{"compound": "VAg3Te4", "space_group": "P-43m", "method": "r2SCAN+rVV10 and r2SCAN", "effective e33 along the optimum direction [C/m2]": 0.20, "maximum d33 over all directions [pC/N]": 16.6, "maximum piezoelectric strain constant in shear [pC/N]": 28.7, "magnitude of the hydrostatic piezoelectric strain constant [pC/N]": 0.0, "highest longitudinal piezoelectric coefficient g [mV m/N]": 190, "max. coupling kt² [%]": 1.7}
{"compound": "Mg5NiO6", "space_group": "C2/m", "system": "at 600 K", "method": "r2SCAN+U", "cutoff frequency for 50% of the phonon heat transport [1/cm]": 110, "cutoff frequency for 90% of the phonon heat transport [1/cm]": 376}